Simulation summary

crystal; symmetry; system; functional; remark; result
GaAl5N4P2; P3m1; Ge substituting for P (next to 4 Al), 1 in 8; DFT-LDA; -; theoretical energy gap between occupied and unoccupied states 0.000 eV
Cd4HgS4Se; #1; Sb(S) center (site 4 of 4), on 1 of 16 sublattice sites; DFT-LDA; doubtful: the moment doesn't fit the electron count, so bands are partly filled on this k-mesh; theoretical energy gap between occupied and unoccupied states 0.000 eV
InClBr2; #1; Te(Cl) center (site 2 of 2), on 1 of 8 sublattice sites; HSE06+D3(BJ); -; "theoretical energy gap between occupied and unoccupied states 1.690 eV; total magnetization of the cell 1 Bohr magnetons; largest atomic spin magnetic moment 0.610 Bohr magnetons"
Ti3Al; #194; Pb(Ti) center, 8.33% Pb doping; HSE; -; theoretical energy gap between occupied and unoccupied states 0.000 eV
YSc7N8; P4/mmm; C substituting for N (site 3 of 5), 12.5% C; HSE; -; theoretical energy gap between occupied and unoccupied states 0.000 eV
In4Ga4As3Sb5; #25; -; HSE; -; theoretical energy gap between occupied and unoccupied states 0.152 eV
Ga2Al4As3Sb3; P3m1; neutral As vacancy (next to 4 Al), 48-atom cell; r²SCAN+D4; -; theoretical energy gap between occupied and unoccupied states 0.000 eV
Cu4InSb; #216; In(Cu)^0 center, supercell of 24 atoms; GGA-PBEsol; -; theoretical energy gap between occupied and unoccupied states 0.000 eV
AgSe3I; Pmna; Br substituting for Se (3-fold site), 1 in 24; GGA-PBEsol; -; theoretical energy gap between occupied and unoccupied states 0.000 eV
CsCl2; #2; Va(Cl)^0 center (1-fold site), supercell of 30 atoms; HISS; -; "theoretical energy gap between occupied and unoccupied states 3.020 eV; total magnetization of the cell 1 Bohr magnetons; largest atomic spin magnetic moment 0.478 Bohr magnetons"
Be2GeSiP4; I-4; Sn substituting for P, 1 in 16; r²SCAN; -; theoretical energy gap between occupied and unoccupied states 0.000 eV
orthorhombic SiSe2; -; Mo(Si) center, on 1 of 12 sublattice sites; HSE06+D3(BJ); -; theoretical energy gap between occupied and unoccupied states 1.471 eV
GeSb2SeTe3; #8; -; r²SCAN+rVV10; -; theoretical energy gap between occupied and unoccupied states 0.187 eV
MgCdZn2Se4; #121; Ag(Mg) center, on 1 of 5 sublattice sites; SCAN+rVV10; -; theoretical energy gap between occupied and unoccupied states 0.000 eV
Hf2ZrTiSe8; P1; Sb substituting for Se (site 4 of 8), 1 in 16; HSE06+D3(BJ); -; theoretical energy gap between occupied and unoccupied states 0.000 eV
CdZn2O3; Pm; neutral Cd vacancy (site 1 of 2), 24-atom cell; DSH; -; "theoretical energy gap between occupied and unoccupied states 1.579 eV; total magnetization of the cell 2 Bohr magnetons; largest atomic spin magnetic moment 0.683 Bohr magnetons"
BaCaSn2O6; #31; N(O) center (site 1 of 4), on 1 of 24 sublattice sites; HSE; -; "theoretical energy gap between occupied and unoccupied states 2.529 eV; total magnetization of the cell 1 Bohr magnetons; largest atomic spin magnetic moment 0.744 Bohr magnetons"
β-WSi2; -; Li(W) center, on 1 of 9 sublattice sites; r²SCAN; -; theoretical energy gap between occupied and unoccupied states 0.000 eV
HfS3; #11; In(S) center (site 1 of 3), 8.33% In doping; DFT-LDA; -; theoretical energy gap between occupied and unoccupied states 0.000 eV
cubic Rb2TiF6; Fm-3m; O substituting for F, 1 in 24; HSE; -; "theoretical energy gap between occupied and unoccupied states 2.794 eV; total magnetization of the cell 1 Bohr magnetons; largest atomic spin magnetic moment 0.749 Bohr magnetons"
Ge11SiC4; #6; B(C) center (site 1 of 4), on 1 of 8 sublattice sites; r²SCAN-L; -; theoretical energy gap between occupied and unoccupied states 0.000 eV
Cu4In3AlO8; #12; O(i)^0 center, supercell of 32 atoms; HSE; -; "theoretical energy gap between occupied and unoccupied states 0.703 eV; total magnetization of the cell 2 Bohr magnetons; largest atomic spin magnetic moment 0.512 Bohr magnetons"
Ba3NiO4; #167; Cu(Ni) center, on 1 of 4 sublattice sites; HSE; -; "theoretical energy gap between occupied and unoccupied states 2.074 eV; total magnetization of the cell 7 Bohr magnetons; largest atomic spin magnetic moment 1.518 Bohr magnetons"
Cd3Zn5Se4Te4; #160; S(Se) center (site 4 of 4), on 1 of 12 sublattice sites; GGA-PBEsol; doubtful: it relaxed to a cell whose proportions differ from the given one's by over 8%; theoretical energy gap between occupied and unoccupied states 0.025 eV